Q: What does optB88-vdW give for the TiVGe₄(110) surface (space group F222) (slab thickness = 8.5 Å) (remark: doubtful: it includes the strain energy of another functional's geometry)?
A: The surface energy per unit area is 1.5 J/m^2.

Task: estimate the PBEsol result for the dhcp aluminum(0001) surface (slab thickness = 16.4 Å).
Answer: surface energy per unit area 1.0 J/m^2
As measured, Al (Fm-3m) has a mean surface energy of 0.98 J/m².

Task: estimate the PET-OMat-S (machine-learned potential) result for the WTiO₄(100) surface (space group Imm2) (slab thickness = 8.0 Å).
Answer: surface energy per unit area 0.5 J/m^2

Task: estimate the SevenNet-l3i5 (machine-learned potential) result for the PdNi₂(112̄0) surface (space group P3̄m1) (slab thickness = 5.2 Å).
Answer: surface energy per unit area 1.8 J/m^2

Task: estimate the PBEsol result for the ordered Na₀.₇₅Li₀.₂₅S(112̄0) surface (space group P6̄m2) (slab thickness = 4.3 Å).
Answer: surface energy per unit area 0.4 J/m^2

Q: What does rev-vdW-DF2 give for the (100) surface of IrPtSi2 (space group Pmn21) (5.3 Å film)?
A: The surface energy per unit area is 2.2 J/m^2.

Task: estimate the r2SCAN result for the (010) surface of Au2O3 (space group Fdd2) (6.4 Å film).
Answer: surface energy per unit area 1.4 J/m^2

Q: What does PET-OMat-S (machine-learned potential) give for the beta-nickel diarsenide(010) surface (slab thickness = 14.4 Å)?
A: The surface energy per unit area is 0.9 J/m^2.

Task: estimate the LDA result for the (010) surface of MnP-type PtGe (space group Pnma) (3.7 Å film) (remark: doubtful: it includes the strain energy of another functional's geometry).
Answer: surface energy per unit area 1.2 J/m^2

Q: What does PBE give for the CoCu₂(100) surface (space group C2/m) (slab thickness = 12.2 Å) (remark: doubtful: it includes the strain energy of another functional's geometry)?
A: The surface energy per unit area is 1.8 J/m^2.

Q: What does SevenNet-l3i5 (machine-learned potential) give for the hexagonal molybdenum phosphide(112̄0) surface (slab thickness = 11.2 Å)?
A: The surface energy per unit area is 1.7 J/m^2.

Task: estimate the r2SCAN result for the ordered CaCl₁.₅Br₀.₅(112̄0) surface (space group P6̄m2) (slab thickness = 4.7 Å).
Answer: surface energy per unit area 0.1 J/m^2

Task: estimate the PBE+D3(BJ) result for the ordered Ga₀.₅Al₀.₅N(112̄0) surface (space group P3m1) (slab thickness = 9.4 Å) (remark: doubtful: it includes the strain energy of another functional's geometry).
Answer: surface energy per unit area 2.4 J/m^2

Q: What does EAM (force field) give for the L12 NiAu₃(111) surface (slab thickness = 6.8 Å)?
A: The surface energy per unit area is 1.0 J/m^2.

Q: What does RPBE give for the ordered InTe₀.₅S₀.₅(100) surface (space group Pmn2₁) (slab thickness = 4.2 Å) (remark: doubtful: it includes the strain energy of another functional's geometry)?
A: The surface energy per unit area is -0.1 J/m^2.

Task: estimate the r2SCAN+rVV10 result for the Pb₃S₂Se(010) surface (space group Immm) (slab thickness = 12.0 Å).
Answer: surface energy per unit area 0.3 J/m^2

Q: What does SevenNet-l3i5 (machine-learned potential) give for the La₂BiO₂(100) surface (space group I4/mmm) (slab thickness = 8.2 Å)?
A: The surface energy per unit area is 0.7 J/m^2.

Q: What does RPBE+D3 give for the Lu₂Al₂GeSi(100) surface (space group Imm2) (slab thickness = 5.9 Å) (remark: doubtful: it includes the strain energy of another functional's geometry)?
A: The surface energy per unit area is 1.3 J/m^2.

Task: estimate the PET-OMat-S (machine-learned potential) result for the (100) surface of NaFeAs (space group P4/nmm) (5.8 Å film).
Answer: surface energy per unit area 0.6 J/m^2

Task: estimate the PBEsol result for the YNi₂Si₂(100) surface (space group I4/mmm) (slab thickness = 3.9 Å).
Answer: surface energy per unit area 2.0 J/m^2

Q: What does PBE+rVV10L give for the (101) surface of Ni₂B (dinickel boride) (space group I4/mcm) (slab thickness = 4.8 Å) (remark: doubtful: it includes the strain energy of another functional's geometry)?
A: The surface energy per unit area is 2.6 J/m^2.

Task: estimate the PET-OMat-S+D3(BJ) (machine-learned potential) result for the HfSiC₂(101̄0) surface (space group P6₃mc) (slab thickness = 14.6 Å).
Answer: surface energy per unit area 1.4 J/m^2

Q: What does PBE give for the orthorhombic tungsten monoboride(001) surface (slab thickness = 6.2 Å)?
A: The surface energy per unit area is 3.4 J/m^2.

Task: estimate the MACE-MPA-0 (machine-learned potential) result for the Cu₃Sn(0001) surface (space group P6₃/mmc) (slab thickness = 6.5 Å).
Answer: surface energy per unit area 0.8 J/m^2

Q: What does WC give for the Ga₂CO(112̄0) surface (space group R3m) (slab thickness = 4.9 Å) (remark: doubtful: it includes the strain energy of another functional's geometry)?
A: The surface energy per unit area is 1.5 J/m^2.

Q: What does PBE give for the Ga₄Al₂Sb₃As₃(010) surface (space group Cm) (slab thickness = 12.5 Å) (remark: doubtful: it includes the strain energy of another functional's geometry)?
A: The surface energy per unit area is 0.5 J/m^2.

Task: estimate the PBEsol result for the (100) surface of LaCu2Ge2 (space group I4/mmm) (6.3 Å film).
Answer: surface energy per unit area 1.5 J/m^2

Q: What does PBE give for the (11-20) surface of NaYS2 (space group R-3m) (4.0 Å film)?
A: The surface energy per unit area is 0.6 J/m^2.

Q: What does SevenNet-0 (machine-learned potential) give for the (001) surface of scheelite-type PbWO4 (space group I41/a) (14.9 Å film)?
A: The surface energy per unit area is 0.2 J/m^2.

Q: What does r2SCAN give for the (100) surface of Sc2Ni2In (space group P4/mbm) (10.6 Å film) (remark: doubtful: it includes the strain energy of another functional's geometry)?
A: The surface energy per unit area is 1.6 J/m^2.

Task: estimate the PBEsol result for the Co₂FeAl(110) surface (space group P4/mmm) (slab thickness = 4.0 Å) (remark: doubtful: it includes the strain energy of another functional's geometry).
Answer: surface energy per unit area 2.7 J/m^2

Q: What does PET-OMat-S (machine-learned potential) give for the TaNb₂(001) surface (space group Fmmm) (slab thickness = 14.0 Å)?
A: The surface energy per unit area is 1.9 J/m^2.